Formula & Case & Functional & Remark & Result \\
\hline
chromium aluminum carbide (0001) deposited on rhombohedral indium monoselenide (0001) & - & r²SCAN+rVV10 & this method failed a lab check: work of separation & work of interfacial separation 1.77 J/m2 \\
amorphous SiO$_{2}$/predominantly crystalline HfO$_{2}$ with an oxide layer of 50% indium and 50% molybdenum & - & r2SCAN meta-GGA & a learned potential made the glass & gate threshold voltage shift -0.236 V; increase in stack thickness 3.473 Å; E$_{form}$ per cation w.r.t. crystalline oxide 0.106 eV \\
InGaP$_{2}$(112) [zincblende (110)] deposited on Ga$_{2}$AsP(112) [zincblende (110)], lattice match 2 & - & r²SCAN+rVV10 & - & work of separation (WoS) 1.88 J/m2; shortest interatomic distance across the interface 2.34 Å; interfacial dipole shift -0.07 eV \\
rhodium silicide contact on aluminum arsenide (110) & - & r2SCAN meta-GGA & - & interfacial energy γ 1.23 J/m2 \\
amorphous Al$_{0.7}$Ti$_{0.3}$O$_{1.65}$/gallium nitride insulator-semiconductor interface & - & r²SCAN with hybrid band edges & a learned potential made the glass & ΔE$_{v}$ (hole barrier) 1.265 eV \\
silver(111) deposited on Cu$_{3}$VS$_{4}$(110) & - & r²SCAN+rVV10 & - & shortest interatomic distance across the interface 2.53 Å; interface dipole potential step ΔV 0.19 eV \\
SrMg(110) deposited on zinc germanium arsenide (101) & - & r²SCAN+rVV10 & this method failed a lab check: work of separation & work of interfacial separation 1.62 J/m2 \\
platinum silicide (011) deposited on AuSn$_{4}$(001) & - & r²SCAN+rVV10 & - & work of interfacial separation 1.76 J/m2; shortest interatomic distance across the interface 2.50 Å; contact potential 0.63 eV \\
antimony(0001) deposited on lead selenide (111) & - & r²SCAN+rVV10 & this method failed a lab check: work of separation & work of interfacial separation 0.41 J/m2 \\
PdSn$_{3}$ contact on zinc oxide (0001) & - & r2SCAN meta-GGA & - & interfacial energy γ 1.00 J/m2 \\
antimony trisulfide (100) deposited on calcium fluoride (110) & - & r²SCAN+rVV10 & - & work of interfacial separation 0.28 J/m2; shortest interatomic distance across the interface 2.82 Å; interface dipole potential step ΔV 0.63 eV \\
platinum silicide (011) deposited on MgAl$_{2}$Se$_{4}$(0001) & - & r²SCAN+rVV10 & this method failed a lab check: work of separation & work of interfacial separation 0.28 J/m2 \\
amorphous Nb$_{0.7}$Si$_{0.3}$O$_{1.43}$N$_{0.61}$/indium phosphide insulator-semiconductor interface & - & r²SCAN with hybrid band edges & a learned potential made the glass; this method failed its lab check & ΔE$_{c}$ (Nb$_{0.7}$Si$_{0.3}$O$_{1.43}$N$_{0.61}$ relative to InP) 1.338 eV; ΔE$_{v}$ (hole barrier) 1.461 eV \\
copper(111)/strontium molybdate (112) (scheelite structure) interface & - & r²SCAN+rVV10 & - & vertical distance across the interface 1.52 Å \\
interstitial H at the β-Si$_{3}$N$_{4}$/Si(111) interface & 1.95 x 10^14 cm^-2 & r2SCAN meta-GGA & an idealized interface; this method failed its lab check & energy change on moving the impurity from bulk silicon to the interface -1.75 eV; upward shift of the Si$_{3}$N$_{4}$ band edges relative to silicon caused by the dopant -0.10 eV \\
barium orthovanadate (01$\bar{1}$2)/cubic lanthanum oxide (110) heterointerface & - & r²SCAN+rVV10 with HSE06 band edges & - & valence band offset (Ba$_{3}$V$_{2}$O$_{8}$ relative to La$_{2}$O$_{3}$) -1.13 eV; conduction band offset (Ba$_{3}$V$_{2}$O$_{8}$ relative to La$_{2}$O$_{3}$) -0.70 eV \\
Te$_{3}$SeO$_{8}$(001) deposited on zirconium molybdate (001) & - & r²SCAN+rVV10 & - & work of interfacial separation 0.37 J/m2; shortest interatomic distance across the interface 2.16 Å; interface dipole potential step ΔV -1.18 eV \\
rhombohedral alumina(01$\bar{1}$2) deposited on scandium borate (10$\bar{1}$1) & - & r²SCAN+rVV10 & - & work of interfacial separation 1.58 J/m2; shortest interatomic distance across the interface 1.86 Å; interface dipole potential step ΔV 0.12 eV \\
TaPd$_{2}$ contact on c-BN(110) & - & r2SCAN meta-GGA & - & interfacial energy γ 3.72 J/m2 \\
Al in place of Ge at the interface of TiGe2(010) on Ge(001) & 1.24×10¹⁴ per cm² & r2SCAN meta-GGA & the Fermi level reaches a band edge; an idealized interface; this method failed its lab check & electron barrier height 0.40 eV; Schottky barrier height for holes -0.05 eV \\
P63/mmc Ti2AlN(0001) on R-3m Ca2Pt3O8(0001) & - & r²SCAN+rVV10 with HSE06 band edges & this method failed a lab check: a barrier's change between two metals on one substrate & Schottky barrier to the conduction band 1.73 eV; Schottky barrier to the valence band 1.24 eV \\
zirconium disilicide (010) contact to hexagonal molybdenum ditelluride (0001) & - & r²SCAN+rVV10 with HSE06 band edges & this method failed a lab check: a barrier's change between two metals on one substrate & Schottky barrier to the conduction band 0.27 eV; Schottky barrier to the valence band 0.94 eV \\
vanadium(110)/yttrium fluoride (111) (β-YF3 structure) interface & - & r²SCAN+rVV10 & - & vertical distance across the interface 1.89 Å \\
crystalline PtZn–amorphous zirconia interface, with 4.5 O/nm² at the interface & - & r2SCAN meta-GGA & a learned potential made the glass & workfunction of the detached gate metal 5.599 eV; W$_{sep}$ (unrelaxed) 3.088 J/m2 \\
cubic cadmium sulfide (100)/indium arsenide (100) heterointerface, lattice match 4 & - & r²SCAN+rVV10 with HSE06 band edges & this method missed its lab check & conduction band offset (CdS relative to InAs) 0.82 eV \\
platinum(111)/potassium tantalate (110) (cubic perovskite structure) interface & - & r²SCAN+rVV10 & this method failed a lab check: a work of adhesion's change between two substrates & work of separation (WoS) 0.94 J/m2; work of adhesion (capped at twice the metal surface energy) 0.94 J/m2; Young–Dupré contact angle 123 ° \\
amorphous Ta$_{0.6}$Ca$_{0.4}$O$_{1.9}$/gallium nitride insulator-semiconductor interface & - & r2SCAN meta-GGA & a learned potential made the glass & gate insulator density ρ$_{ins}$ 5.739 g/cm³; electronic dielectric constant of the gate insulator 3.424 \\
copper(111)/germanium dioxide (101) (rutile structure) interface & - & r²SCAN+rVV10 with HSE06 band edges & - & Schottky barrier to the conduction band 0.55 eV \\
titanium nitride (001)/tantalum pentoxide (110) (B-type pentoxide structure) interface & - & r²SCAN+rVV10 & - & vertical distance across the interface 2.03 Å \\
Sn in place of Si at the interface of WSi2(110) on Si(111) & 0.49×10¹⁴ per cm² & r2SCAN meta-GGA & an idealized interface; this method failed its lab check & ΔΦ$_{Bn}$ (doped − undoped) -0.03 eV \\
tetragonal germanium dioxide (100)/Te$_{2}$SO$_{7}$(010) heterointerface & - & r²SCAN+rVV10 with HSE06 band edges & - & valence band offset (GeO$_{2}$ relative to Te$_{2}$SO$_{7}$) 0.95 eV; conduction band offset (GeO$_{2}$ relative to Te$_{2}$SO$_{7}$) -0.13 eV \\
CaAg contact on c-BN(110) & - & r²SCAN with HSE06 band edges & this method failed its lab check & Schottky barrier to the conduction band 1.87 eV; Schottky barrier to the valence band 3.91 eV \\